stannite-type CZTSe, -1% isotropic strain within the (110) plane
functional: PET-OMAD-S (machine-learned potential)
E(ε) − E(0): 1.473 meV atom⁻¹
mean in-plane stress (negative in compression): -1.070 GPa

SrZnC2O6 (space group R-3), +1.5% isotropic strain within the (10-10) plane
functional: r²SCAN
E(ε) − E(0): 2.018 meV atom⁻¹
mean in-plane stress (negative in compression): 1.846 GPa

wurtzite gallium nitride, -1% isotropic strain within the (10-10) plane
functional: Tersoff (force field)
E(ε) − E(0): 2.636 meV atom⁻¹
mean in-plane stress (negative in compression): -3.768 GPa

B3 magnesium telluride, [001]–[110] shear strain: +6.75%
functional: r²SCAN
E(ε) − E(0): 9.254 meV atom⁻¹
shear stress: 1.304 GPa

Ca6ZrSe8 (space group Fm-3m), +2.4% (111) biaxial strain, out-of-plane dimension fixed
functional: r²SCAN
E(ε) − E(0): 10.16 meV atom⁻¹
mean in-plane stress (negative in compression): 2.367 GPa

GaAl3AsSb3 (space group R3m), uniaxial strain ε = +3% along [1-100]
functional: PET-OMat-S+D3(BJ) (machine-learned potential)
E(ε) − E(0): 6.095 meV atom⁻¹
uniaxial tensile stress (negative in compression): 2.382 GPa

Al4PAs3 (space group R3m), +2% isotropic strain within the (0001) plane
functional: r²SCAN
E(ε) − E(0): 9.656 meV atom⁻¹
mean in-plane stress (negative in compression): 3.383 GPa

Mg2CdZnO4 (space group P-4m2), +3% isotropic strain within the (001) plane
functional: r²SCAN
E(ε) − E(0): 4.941 meV atom⁻¹
mean in-plane stress (negative in compression): 2.103 GPa